Task: estimate the DFT-r2SCAN result for La2Ni4GaSi3 (P-4m2) (remark: metallic, and in good metals electrons carry most of the heat).
Answer: Pugh ratio (K/G) 2.44, compressional wave velocity 5.37 km s⁻¹, transverse speed of sound 2.77 km s⁻¹, average acoustic velocity 3.10 km s⁻¹, Debye temperature θD 363 K and minimum lattice contribution to the thermal conductivity 0.94 W/(m·K)

Task: estimate the DFT-r2SCAN result for VCr2Pt9 (P4/mmm) (remark: metallic, and in good metals electrons carry most of the heat).
Answer: Pugh ratio (K/G) 2.44, compressional wave velocity 4.60 km s⁻¹, transverse speed of sound 2.37 km s⁻¹, average acoustic velocity 2.65 km s⁻¹, Debye temperature θD 322 K and minimum lattice contribution to the thermal conductivity 0.86 W/(m·K)

Task: estimate the DFT-r2SCAN result for Sc4NiGa12 (Im-3m) (remark: metallic, and in good metals electrons carry most of the heat).
Answer: Pugh ratio (K/G) 1.65, compressional wave velocity 5.16 km s⁻¹, transverse speed of sound 2.99 km s⁻¹, average acoustic velocity 3.32 km s⁻¹, Debye temperature θD 388 K and minimum lattice contribution to the thermal conductivity 0.96 W/(m·K)

Q: What does r2SCAN+rVV10 give for C14H20N2O (P-1)?
A: The Pugh ratio (K/G) is 2.16, the compressional wave velocity is 3.87 km s⁻¹, the transverse speed of sound is 2.07 km s⁻¹, the average acoustic velocity is 2.31 km s⁻¹, the Debye temperature θD is 349 K and the minimum lattice contribution to the thermal conductivity is 1.1 W/(m·K).

Q: What does r2SCAN+rVV10 give for ScPS4 (P21/c)?
A: The Pugh ratio (K/G) is 1.75, the compressional wave velocity is 4.24 km s⁻¹, the transverse speed of sound is 2.42 km s⁻¹, the average acoustic velocity is 2.69 km s⁻¹, the Debye temperature θD is 286 K and the minimum lattice contribution to the thermal conductivity is 0.65 W/(m·K).

Q: What does r2SCAN+rVV10 give for Y5GaTe5 (C2/m) (remark: metallic, and in good metals electrons carry most of the heat)?
A: The Pugh ratio (K/G) is 1.55, the compressional wave velocity is 4.09 km s⁻¹, the transverse speed of sound is 2.41 km s⁻¹, the average acoustic velocity is 2.67 km s⁻¹, the Debye temperature θD is 253 K and the minimum lattice contribution to the thermal conductivity is 0.50 W/(m·K).

Q: What does DFT-r2SCAN give for Lu2CdS4 (Fd-3m)?
A: The Pugh ratio (K/G) is 2.73, the compressional wave velocity is 4.29 km s⁻¹, the transverse speed of sound is 2.12 km s⁻¹, the average acoustic velocity is 2.38 km s⁻¹, the Debye temperature θD is 246 K and the minimum lattice contribution to the thermal conductivity is 0.57 W/(m·K).

Q: What does DFT-r2SCAN give for VRhIr6 (P4/mmm) (remark: metallic, and in good metals electrons carry most of the heat)?
A: The Pugh ratio (K/G) is 1.62, the compressional wave velocity is 5.73 km s⁻¹, the transverse speed of sound is 3.33 km s⁻¹, the average acoustic velocity is 3.70 km s⁻¹, the Debye temperature θD is 457 K and the minimum lattice contribution to the thermal conductivity is 1.2 W/(m·K).